Simulation summary

| Crystal | Symmetry | System | Functional | Remark | Result |
|---|---|---|---|---|---|
| adsorbed Ta(CH3CH(CH2)CH3)Br4 on the aluminum-terminated (110) surface of Al3Ta | - | - | rev-vdW-DF2 | this method missed its lab check | formation energy (against Ta(s), HBr(g), CH4(g) and H2(g)) -2.50 eV |
| amorphous phase of InGaZnO4 (3 K/ps quench) | - | O atom (bonded to 1 In, 1 Ga and 1 Zn; to 2 Ga and 1 Zn without the defect; 1.90 Å from the defect) at an O vacancy (charge +2; the missing O was bonded to 1 In, 1 Ga and 2 Zn; nearest metals Zn at 2.1 Å, In at 2.2 Å, Zn at 2.3 Å, Ga at 2.6 Å and Ga at 3.6 Å) | r2SCAN meta-GGA | not checked against measurements; a learned potential made the glass; includes a lasting rearrangement of the glass; without the cell's charged background, about 0.2 eV higher per unit of positive charge; with the core hole its sign may differ | initial-state O 1s binding-energy shift (relative to its element's mean in the defect-free film) 0.49 eV; initial-state O 1s binding-energy shift (relative to the same atom without the defect) 0.35 eV |
| β-Si3N4 | - | (O_{i}–P_{Si}) defect complex, charge -1, atom: O with 1 P at 1.49 Å, part of the defect | r²SCAN ΔSCF | such values missed their lab check | core-level O 1s binding-energy shift (relative to O on N's site at charge +1) -4.59 eV; initial-state part of the O 1s shift (relative to O on N's site at charge +1) -4.65 eV; final-state (screening) part of the O 1s shift (relative to O on N's site at charge +1) 0.06 eV |
| the aqueous cleavage of the Ge-Ge bond of GeH2F-GeH3 (a cluster model of germanium) by OH⁻ | - | 3 further explicit waters, etchant at 1 mol/L, associative path | PBE0-D3(BJ)/SMD//B3LYP-D4 | this method missed its lab check; no saddle was found, so a constrained structure stands in for it | Gibbs energy of the second transition state relative to the separated reactants (Ge-Ge breaks, 25 °C) 71.8 kJ/mol |
| methylated amorphous SiO2 with 2.8 × 10¹⁴ Si-CH3/cm² and 1.4 × 10¹⁴ OH/cm² (SiOCH model) | - | (dimethylamino)trimethylsilane adsorbed, 1.45 nm² cell, gas at 10 Pa | transition-state theory on r²SCAN+rVV10 | not checked against measurements; one patch of a glass that a learned potential made; the slab may have a lower form | log10 of the equilibrium fractional coverage by the intact molecule, ignoring reactions (250 °C) -6.7 |
| Si-terminated tetragonal WSi2(112) with one W atom 1.2 Å below the surface replaced by S | - | S relaxes off the site | rev-vdW-DF2 | this method missed its lab check on pure metals; metastable, as the impurity lies over 1 eV lower away from the site | substitution energy (S taken from gaseous H2S minus H2, W returned to solid W) 2.01 eV; segregation energy (from the like site 5.1 Å deep, negative if this site is favored) -1.93 eV |
| 3C-SiC | F-43m | Ge on C's site | DD-RSH-CAM | - | transition level above valence band (+1/0) 0.61 eV; transition level below conduction band (+1/0) 1.84 eV |
| bare TiN(100) | - | surface Ti atom (bonded to 5 N, and to Co of the adsorbate; 0.1 Å below the adsorbate-free surface's top heavy atom) beside intact adsorbed CoCp(CO)2, coverage 0.86 per nm² | RPBE ΔSCF on r²SCAN+rVV10 geometries | its lab check passed, but had no case like this; partly dissociated, with a bond stretched by over 18% | core-level Ti 2p3/2 binding-energy shift (relative to the substrate's own line) 0.14 eV |
| RuAl film grown by thermal ALD from successive RuH2(PF3)4, AlCl3 and H2 exposures, in that order, on Al-terminated RuAl(100) | - | doses: 10 Pa for 2 s then 100 Pa for 10 s then 100 Pa for 10 s, with 5 s purges | a mean-field microkinetic model on r²SCAN+rVV10//rev-vdW-DF2 (worse than guessing on published processes) | this model missed its lab check; growth from the precursor alone may be false; no growth of RuAl, with solid RuP favoured; that may be false, as this functional puts deposition too far uphill | net Al growth per cycle (100 °C) 0.00 atoms/nm²; net Ru growth per cycle (100 °C) 0.00 atoms/nm²; net Al growth per cycle (200 °C) 0.00 atoms/nm²; net Ru growth per cycle (200 °C) 0.00 atoms/nm² |
| amorphous indium gallium zinc oxide with an atomic ratio of In:Ga:Zn = 5:1:6 | - | Zn atom (bonded to 4 O; 3.75 Å from the defect) at an O vacancy (charge +2; the missing O was bonded to 1 In and 3 Zn; nearest metals Zn at 1.8 Å, Zn at 2.4 Å, Zn at 2.5 Å, Zn at 2.9 Å and In at 3.2 Å) | r2SCAN meta-GGA | such values missed their lab check; a learned potential made the glass | quadrupole coupling C_Q of ⁶⁷Zn 13.0 MHz; field-gradient asymmetry η 0.58 |
| the reaction (Cp)* → CHCHCHCHCH* on Ru(0001) | - | - | r²SCAN+rVV10//rev-vdW-DF2 | not checked against measurements | reaction energy (each species adsorbed separately) -0.25 eV |
| a-Al2O3 (7.2 F/nm²) | - | C atom (bonded to 3 H and C; one of 2 alike) of intact adsorbed iPrOH, coverage 0.90 per nm² | PBEsol ΔSCF on r²SCAN+rVV10 geometries | not checked against measurements; one small patch, and a learned potential made the glass; the surface is metastable, as it has a lower form | core-level C 1s binding-energy shift (relative to C bonded to 3 H and C in gaseous iPrOH) 0.70 eV |